Simulation summary

NiAs-type ScTe (space group P6$_{3}$/mmc, no. 194), +1.5% uniaxial deformation along [11-20]
functional: GGA-PBEsol
remark: without LO-TO splitting
highest phonon wavenumber at q = 0 (without LO–TO splitting): 226 1/cm

Pt5Cu (space group P-62m)
functional: PET-OMat-S (machine-learned potential)
E$_{f}$: -0.01 eV atom⁻¹